{"compound": "C32H40Cl4N2Pd", "space_group": "P-1, No. 2", "method": "r2SCAN+rVV10", "C 2p orbital occupancy per atom": 2.9, "carbon 2p band centre (filled states only, valence band top at zero) [eV]": -4.99, "Cl 3p orbital occupancy per atom": 5.5, "chlorine 3p band centre (filled states only, valence band top at zero) [eV]": -1.84}